## Ag2IF·H2O (space group P2_1)
r2SCAN+rVV10 and r2SCAN results
C44: 8.0 GPa
C55: 13.2 GPa
C66: 11.3 GPa
C15: -3.7 GPa
C25: 1.3 GPa
C35: -6.8 GPa

## Y2GeMoO8 (space group I-4)
r²SCAN results
C16: -46.2 GPa

## AuSiAs (space group C2)
r²SCAN results
C11: 92.2 GPa
C12: 58.5 GPa
C13: 76.3 GPa
C22: 233 GPa
C23: 72.0 GPa
C33: 169 GPa

## MgFeCr4O8 (space group Cm)
r2SCAN+U and HSE06 results
C11: 293 GPa
C12: 139 GPa
C13: 130 GPa
C22: 310 GPa
C23: 129 GPa
C33: 319 GPa